Calculated properties

Crystal & Case & Method & Remark & Stretching force constant between Y and Ge (the nearest Ge among the neighbors of Y and of its starting site) [eV/Å²] & Stretching force constant between Y and Ge (the 2nd nearest Ge among the neighbors of Y and of its starting site) [eV/Å²] & Stretching force constant between Y and Ge (the 3rd nearest Ge among the neighbors of Y and of its starting site) [eV/Å²] & Stretching force constant between Y and Ge (the 4th nearest Ge among the neighbors of Y and of its starting site) [eV/Å²] & Stretching force constant between Y and Ge (the 5th nearest Ge among the neighbors of Y and of its starting site) [eV/Å²] & Stretching force constant between Y and Ge (the 6th nearest Ge among the neighbors of Y and of its starting site) [eV/Å²] \\
\hline
Ge & substitutional yttrium, q = -1, with off-site relaxation of the yttrium atom & DFT-PBEsol & from a small supercell, whose images affect the defect strongly; the host's gap nearly or wholly closes in this functional; rough, as an atom is too loosely held to be harmonic; rough, as it relaxed to another structure than r2SCAN's; that move may be an artifact of one k-point; rough, as its distortion may be an artifact of one k-point & 5.2 & 5.0 & 3.0 & 3.6 & 1.9 & 0.8 \\